First-principles data

We ran B3LYP-D4/C-PCM on the second transition state (TS2) on the pathway in which OH⁻ attacks Si(NH2)3-N(CH3)SiH3 (a cluster representing SiCN) in water and breaks its Si–N bond (3 further explicit waters, etchant at 1 mol/L, associative path; at this point: H transfer) and found that its Si-N distance (bond to the leaving group) is 1.777 Å and its magnitude of the imaginary frequency is 1037 cm-1.
When the second transition state in the aqueous cleavage of the Si-N bond of Si(NH2)2(OH)-NHSiH3 (a cluster model of silicon nitride) by acid hydrolysis with H3O⁺ (3 further explicit waters, etchant at 1 mol/L, associative path; at this point: 3 H transfers) is calculated with B3LYP-D4/C-PCM, the Si-N distance (bond to the leaving group) is 1.735 Å and the magnitude of the imaginary frequency is 742 cm-1.
When the second transition state in the aqueous cleavage of the Si-N bond of Si(NHSiH3)3-NH2 (a cluster model of silicon nitride) by H2F3⁻ (3 further explicit waters, etchant at 1 mol/L, associative path; at this point: Si-N breaks and H transfer) is calculated with B3LYP-D4/C-PCM, the Si-N distance (bond to the leaving group) is 2.701 Å and the magnitude of the imaginary frequency is 101 cm-1.
We ran B3LYP-D4/C-PCM on the first transition state in the aqueous cleavage of the Si-N bond of Si(OH)3-NH2 (a cluster model of silicon nitride) by acetic acid (3 further explicit waters, etchant at 1 mol/L, associative path; at this point: Si-O forms) and found that its Si-N distance (bond to the leaving group) is 1.822 Å, its magnitude of the imaginary frequency is 35 cm-1, its Si-O distance (forming bond) is 2.840 Å and its angle between the forming bond and the bond to the leaving group is 171 degrees.
When the first saddle point on the pathway for aqueous-phase Si–N cleavage by HF in a Si(NH2)(OH)2–NH2 cluster representing silicon nitride (3 further explicit waters, etchant at 1 mol/L, associative path; at this point: Si-F forms) is calculated with B3LYP-D4/C-PCM, the Si-N distance (bond to the leaving group) is 1.863 Å, the magnitude of the imaginary frequency is 85 cm-1, the Si-F distance (forming bond) is 2.600 Å and the angle between the forming bond and the bond to the leaving group is 179 degrees.
We ran B3LYP-D4/C-PCM on intermediate 2 of the aqueous Si(OH)3-NHSiF3 + OH⁻ reaction (silicon nitride cluster model, Si–N cleavage) (3 further explicit waters, etchant at 1 mol/L, associative path; at this point: adduct) and found that its Si-N distance (bond to the leaving group) is 2.073 Å.
We ran B3LYP-D4/C-PCM on the second intermediate in the aqueous cleavage of the Si-N bond of Si(NHSiH3)2F-NHSiH3 (a cluster model of silicon nitride) by acid hydrolysis with H3O⁺ (3 further explicit waters, etchant at 1 mol/L, associative path; at this point: adduct) and found that its Si-N distance (bond to the leaving group) is 1.726 Å, its Si-O distance (new bond) is 1.709 Å and its angle between the new bond and the bond to the leaving group is 119 degrees.
We ran ωB97X-D3(BJ) on the gas-phase reaction Si(CH3)3(NHSi(CH3)3) + SiH3NHSiH3 → Si(CH3)3(N(SiH3)2) + Si(CH3)3(NH2) (second reactant: a molecular model of an imide bridge; surface modeled: silicon nitride) and found that its Si-N distance (new bond in the first product) is 1.75 Å, its Si-N Mayer bond order (new bond in the first product) is 0.99, its Hirshfeld charge on the Si at the reaction site in the first product is 0.43 e, its H-N distance (new bond in the second product) is 1.01 Å and its H-N Mayer bond order (new bond in the second product) is 0.95.